DFT results

Formula  Symmetry  System  Theory  Remark  Result  measured
Rb$_{2}$NaInI$_{4}$  P2/m, #10  -  TASK  doubtful  hole effective mass (harmonic mean over directions) 1.356 mₑ  -
GaN  -  +4.5% shear, axes [1$\bar{1}$00] and [11$\bar{2}$0]  PBEsol+D4  -  calculated band gap 1.84 eV  unstrained GaN (P63mc): band gap 3.39 eV (300 K)